Computed values

| compound | case | theory | remark | nearest-neighbour F_ads–Ir_surf distance [angstrom] |
|---|---|---|---|---|
| atomic fluorine adsorbed on iridium (211) with fluorine preadsorbed at 14.6 atoms/nm² | A = 1.09 nm² | rev-vdW-DF2 | the layer rearranges into a higher form than its reference, and a lower one may exist; the layer has a lower arrangement that the search missed | 1.92 |